Computed values

Al18Ga18N36:(Na–O) by HSE06 with charge correction, and PBE+U band edges corrected to HSE06 → trap energy measured from the top of the valence band 1.446 eV
MgO: MgO with 1 C, 1 O and 3 H added, and 1 Mg removed, in charge state +1, structure af3451 by PBEsol → E − E_start 0.29 eV
P-doped ZnTe (10^19 cm⁻³) grown at 800 °C with an anion share of 0.2 by r²SCAN (remark: in holes, at the solubility limit) → log10 of the maximum achievable doping in cm⁻³ 20.24
monoclinic LaCuS2 (P2_1/c) by HSE → calculated band-gap energy 2.19 eV
rhombohedral ZnAl2Rh2O7 (R3m), (11-20) face by r²SCAN → γ_surf 1.92 J m⁻²
rhombohedral ZnSi7AsP (R3m) by r²SCAN → magnetization M 0.00 μ_B/atom
orthorhombic PbZrSi2O8 (Pmma) by DD-RSH-CAM → calculated DD-RSH-CAM band gap 4.28 eV
tetragonal LaScSi (I4/mmm) by r²SCAN → magnetization M 0.34 μ_B/atom
monoclinic InBS3 (Cc) by r²SCAN → calculated band-gap energy 2.30 eV
rhombohedral NaBi2Te4 (R-3m) by r²SCAN → enthalpy of formation -0.38 eV/atom
rhombohedral Ba2OTe (R-3m) by r²SCAN+rVV10 → crystal density 5.72 g/cm3, energy relative to competing phases 264 meV/atom, E_coh 4.69 eV/atom
CoSn-type PtTl by r²SCAN → crystal density 15.17 g/cm3, energy relative to competing phases 23 meV/atom, E_coh 4.05 eV/atom, D(EF) 0.27 per eV per atom